Calculated properties

formula	system	method	remark	core-level Ga 2p binding-energy shift (relative to its element's mean in the defect-free film) [eV]
InGaZnO$_4$ in a low-density amorphous state at 5.53 g/cm³	Ga atom (neighbours O at 1.89, 1.90, 1.92, 1.95 and 1.95 Å; nearest metal Zn at 2.72 Å), no defects, quench #7	HSE06 ΔSCF on r2SCAN geometries	not checked against measurements; a learned potential made the glass	-0.14